LaSc2Ge3 in C2/m, monoclinic
functional: r2SCAN
E_f: -0.83 eV/atom